Simulation summary

1. Ti3PtSe6 in R-3, neutral Ti vacancy (site 2 of 2), 30-atom cell, from the pure elements: r²SCAN+SOC (remark: doubtful: it includes the strain energy of another functional's geometry) defect formation energy 3.7 eV
2. Al2InBP4 in No. 6, In_{B}⁰, 32-atom cell, chemical potentials of the pure elements: r2SCAN meta-GGA defect formation energy -1.7 eV
3. HfNb2WN2 in P4mm, neutral Hf vacancy, 24-atom cell, from the pure elements: PET-OMAD-S (machine-learned potential) defect formation energy 3.9 eV
4. Ag-Cu compound Ag2Cu in No. 123, He_{i}⁰, 24-atom cell, Ag-rich growth conditions: GGA-PBEsol defect formation energy 3.1 eV
5. Hf3NbS8 (hafnium niobium sulfide) in No. 164, V_{S}⁰ (site 2 of 4), 36-atom cell, chemical potentials of the pure elements: HSE06+D3(BJ) (remark: doubtful: it includes the strain energy of another functional's geometry) defect formation energy 1.9 eV
6. HgZn5S4Se2 in P1, neutral Hg-on-S antisite (site 1 of 4), 24-atom cell, from the pure elements: LAK (remark: doubtful: it includes the strain energy of another functional's geometry) defect formation energy 5.4 eV
7. CdSn7O8 (cadmium tin oxide) in No. 25, V_{Sn}⁰ (site 3 of 4), 32-atom cell, chemical potentials of the pure elements: vdW-DF-C09 (remark: doubtful: it includes the strain energy of another functional's geometry) defect formation energy 3.0 eV
8. Ca2MgPt7P3 (calcium magnesium platinum phosphide) in No. 119, Mg_{i}⁰, 26-atom cell, chemical potentials of the pure elements: GGA-PBEsol defect formation energy -0.1 eV
9. Sc-Ir-Cu-In compound Sc4IrCu2In in No. 166, V_{In}⁰, 32-atom cell, chemical potentials of the pure elements: r2SCAN meta-GGA defect formation energy 1.9 eV
10. V3S5 (vanadium sulfide) in No. 1, v_{S}⁰ (site 6 of 10), 32-atom cell, V-rich growth conditions: BEEF-vdW (remark: doubtful: it includes the strain energy of another functional's geometry) defect formation energy 0.8 eV
11. Ca6Au5Cu in C2/m, neutral Cu-on-Au antisite (site 3 of 3), 36-atom cell, from the pure elements: SevenNet-l3i5 (machine-learned potential) defect formation energy 1.4 eV
12. HfZr3Al2C2 (hafnium zirconium aluminum carbide) in No. 156, V_{Al}⁰ (next to 6 Al and 6 Zr), 32-atom cell, chemical potentials of the pure elements: r²SCAN-L defect formation energy 2.5 eV
13. La-Ir-Ag-Ga compound La2Ir3AgGa4 in No. 115, V_{Ir}⁰ (5-fold site), 30-atom cell, chemical potentials of the pure elements: HSE06 hybrid DFT (remark: doubtful: it includes the strain energy of another functional's geometry) defect formation energy 1.4 eV
14. Li7VN4 (lithium nitridovanadate) in No. 137, v_{V}⁰, 48-atom cell, chemical potentials of the pure elements: WC (remark: doubtful: it includes the strain energy of another functional's geometry) defect formation energy 12.2 eV
15. Sc2In3GaN6 (scandium indium gallium nitride) in No. 156, Ga_{Sc}⁰ (site 1 of 2), 36-atom cell, chemical potentials of the pure elements: PET-MAD-S 1.6 (machine-learned potential) defect formation energy 4.5 eV
16. GaNi2GeO6 in No. 146, V_{O}⁰ (site 1 of 2), 40-atom cell, chemical potentials of the pure elements: OFR2 (remark: doubtful: it includes the strain energy of another functional's geometry) defect formation energy 3.4 eV
17. Ca4Mg3H14 (calcium magnesium hydride) in No. 157, V_{Mg}⁰, 63-atom cell, chemical potentials of the pure elements: HSE06 hybrid DFT (remark: doubtful: it includes the strain energy of another functional's geometry) defect formation energy 2.7 eV
18. Ca-Mn-Pd compound Ca2MnPd9 in No. 123, Pd_{Ca}⁰, 24-atom cell, chemical potentials of the pure elements: r2SCAN meta-GGA defect formation energy 2.0 eV
19. Sc3NiGa3Si2 in P31m, neutral Ni-on-Si antisite, 27-atom cell, from the pure elements: TM (remark: doubtful: it includes the strain energy of another functional's geometry) defect formation energy 0.1 eV
20. Ta3Mo5 in R3m, neutral Ta-on-Mo antisite (site 1 of 5), 32-atom cell, Ta-rich: SG4 defect formation energy -0.5 eV
21. ZrHf4S8Te2 in No. 156, V_{Te}⁰ (next to 3 Zr), 45-atom cell, chemical potentials of the pure elements: rev-vdW-DF2 (remark: doubtful: it includes the strain energy of another functional's geometry) defect formation energy 2.2 eV
22. Y-Rh compound YRh7 in No. 225, V_{Rh}⁰ (next to 12 Rh), 32-atom cell, Y-rich growth conditions: r2SCAN meta-GGA defect formation energy 2.7 eV
23. CaAgAsO4 in Cmcm, neutral As-on-Ag antisite, 28-atom cell, from the pure elements: r²SCAN+D4 (remark: doubtful: it includes the strain energy of another functional's geometry) defect formation energy 2.3 eV
24. InGa6Sb7 (indium gallium antimonide) in No. 1, Sb_{i}⁰, 28-atom cell, chemical potentials of the pure elements: HSE06 hybrid DFT (remark: doubtful: it includes the strain energy of another functional's geometry) defect formation energy 3.6 eV
25. YAgAl2 in C2/m, neutral Y vacancy (20-fold site), 36-atom cell, from the pure elements: PET-MAD-S 1.6 (machine-learned potential) defect formation energy 3.4 eV
26. SrTi2Nb2O6 (strontium titanium niobium oxide) in No. 123, V_{Ti}⁰, 44-atom cell, chemical potentials of the pure elements: PET-OMat-S (machine-learned potential) defect formation energy 4.0 eV
27. half-Heusler PdTiGe, Ge_{Ti}⁰, 24-atom cell, chemical potentials of the pure elements: r2SCAN meta-GGA defect formation energy 2.5 eV
28. Ag-Cu compound Ag2Cu7 in No. 162, V_{Ag}⁰, 27-atom cell, Ag-rich growth conditions: PET-OMAD-S (machine-learned potential) defect formation energy 0.6 eV
29. Ca2CdAs2 (calcium cadmium arsenide) in No. 36, V_{As}⁰ (6-fold site), 30-atom cell, chemical potentials of the pure elements: r2SCAN meta-GGA (remark: doubtful) defect formation energy 2.8 eV
30. Hf-Ta-Fe compound Hf3TaFe4 in No. 123, V_{Hf}⁰ (site 1 of 2), 32-atom cell, chemical potentials of the pure elements: GGA-PBEsol defect formation energy 3.8 eV
31. Ti-Ag-Al compound Ti3AgAl4 in No. 10, V_{Al}⁰ (next to 2 Ag, 4 Al and 6 Ti), 32-atom cell, chemical potentials of the pure elements: BEEF-vdW (remark: doubtful: it includes the strain energy of another functional's geometry) defect formation energy 2.3 eV
32. TcK3C4N4O2 in No. 2, V_{K}⁰ (6-fold site), 28-atom cell, chemical potentials of the pure elements: DFT-LDA (remark: doubtful: it includes the strain energy of another functional's geometry) defect formation energy 5.4 eV